Simulation summary

## AgCoTe$_4$ (P2/m), P = 1 GPa
r2SCAN results
minimum optical phonon frequency ω$_{min}$ at the Γ point (imaginary modes negative): 60.76 1/cm

## ZnFe$_3$ (Cmmm)
PBEsol+DMFT results
long-time d-shell moment in the paramagnet (maximum over sites): 1.205 μB
largest instantaneous d-shell magnetic moment: 2.085 μB
mass enhancement factor: 2.685

## AlGa$_4$N$_3$Sb$_2$ (R3m)
HSE06 results
remark: doubtful
electronic density of states near the Fermi level (within about 0.2 eV): 0.128 states/eV per atom

## LiICl$_2$ (R-3m)
PBEsol results
remark: doubtful: it relaxed to a cell whose proportions differ from the given one's by over 8%
average volume per atom: 33.3 A^3/atom

## defect chalcopyrite Ga$_2$MnS$_4$, (001)-plane biaxial strain: -3%
HSE06 results
largest local spin magnetic moment μ$_{spin}$: 4.447 μB
strain energy: 6.639 meV atom⁻¹
average in-plane normal stress (+ tensile, − compressive): -1.647 GPa

## Al$_4$Zn$_2$La$_2$SiGe (Amm2)
r2SCAN results
E$_{form}$: -0.49 eV/atom

## AlGa$_3$P$_2$As$_2$ (Cmm2)
r2SCAN results
E$_{form}$: -0.53 eV/atom

## Ti2SiPTe2 (P-4m2)
r2SCAN+D3(BJ) results
E$_{form}$: -0.82 eV/atom

## Ti4ZnInO2 (P-6m2), +2.4% biaxial strain in the (10-10) plane
r2SCAN results
minimum optical phonon frequency ω$_{min}$ at the Γ point (imaginary modes negative): 65.66 1/cm

## TiW (P4$_2$/mmc)
PET-OMat-S (machine-learned potential) results
average volume per atom: 16.4 A^3/atom

## Zn$_2$CdMg$_2$O$_5$ (R3m)
PBEsol results
minimum optical phonon frequency ω$_{min}$ at the Γ point (imaginary modes negative): 43.44 1/cm

## Ni$_2$Si (Fm-3m)
r2SCAN results
bulk modulus: 184 GPa
observed: Ni2Si (orthorhombic Pbnm, Pnma): bulk modulus 147 GPa (x-ray diffraction)

## SnCrO$_2$ (P6$_3$/mmc), (11-20)-plane biaxial strain: +0.75%
optB88-vdW+U results
magnetic moment per atom: 0.75 Bohr magnetons per atom

## GaAcF$_6$ (R-3m), P = 4 GPa
PBEsol results
calculated min. direct gap: 6.250 eV

## La2IrAg (P4/mmm)
PBEsol results
electronic density of states near the Fermi level (within about 0.2 eV): 0.771 states/eV per atom
⟨v$_F$⟩: 5.533 10⁵ m/s
G$_{VRH}$: 23.45 GPa
isotropic Young's modulus in the Voigt–Reuss–Hill (VRH) scheme: 64.43 GPa
c$_{11}$: 119.1 GPa
c$_{12}$: 59.73 GPa

## CdCaK$_2$Sb$_2$ (P-4m2)
PET-OMat-S (machine-learned potential) results
G$_{VRH}$: 11.82 GPa
isotropic Young's modulus in the Voigt–Reuss–Hill (VRH) scheme: 29.71 GPa
c$_{11}$: 41.98 GPa
c$_{12}$: 8.46 GPa
c$_{13}$: 12.36 GPa
c$_{33}$: 33.04 GPa

## Pt$_4$Ti$_3$ (I4/mmm)
r2SCAN results
remark: without LO-TO splitting
highest optical phonon frequency at Γ: 273 1/cm

## ZnLu (Pm-3m), fixed ScZn cell
rev-vdW-DF2 results
bulk modulus: 110 GPa

## CoNiGeSi (Pmc21)
HSE06 results
calculated VBM–CBM gap: 0.00 eV

## KNaSn2Bi2 (P4mm)
HSE06 results
calculated VBM–CBM gap: 0.00 eV

## Nb4B2SnTe (P-6m2), -2.4% uniaxial strain along [11-20]
HSE06 results
electronic density of states near the Fermi level (within about 0.2 eV): 0.332 states/eV per atom
strain energy: 6.612 meV atom⁻¹
longitudinal stress in uniaxial tension (+) or compression (−): -5.644 GPa

## Zn$_2$Ca$_2$SiGe (C2/m)
PET-OMat-S (machine-learned potential) results
bulk modulus: 45 GPa

## NiRhSc$_2$ (P4/mmm)
LDA results
average volume per atom: 15.2 A^3/atom

## Ga2Al2AsSb3 (P3m1), +2% biaxial strain in the (11-20) plane
PET-MAD-S 1.6 (machine-learned potential) results
average volume per atom: 28.5 A^3/atom